Computed values

At the r2SCAN level, monoclinic KPtP₂O₈ (C2/m) shows a crystal density of 4.28 g/cm3, a ΔE vs. competing phases of 46 meV per atom, a cohesive energy Ec of 4.79 eV per atom and an electronic density of states at the Fermi level N(EF) of 0.23 per eV per atom.
According to r2SCAN, monoclinic Fe₂MgAs₂ (P2/c) has a volume of 17.8 Å3/atom.
According to PBEsol, orthorhombic CrRaSe₃ (Pnma) has a magnetization M of 0.00 μB per atom.
At the r2SCAN level, EuWO2N (P4/mmm) shows a heat of formation of -2.12 eV per atom.